First-principles data

| Formula | System | Theory | Remark | Core-level Hf 4f7/2 binding-energy shift (relative to the substrate's own line) [eV] |
|---|---|---|---|---|
| pristine surface of amorphous HfO2 | surface Hf atom (bonded to 6 O; 1.3 Å below the surface's top heavy atom; one of 2 alike) | HSE06 ΔSCF on r²SCAN+rVV10 geometries | its lab check passed, but had no case like this; one small patch, and a learned potential made the glass; less sure for a transition metal in a compound | -0.45 |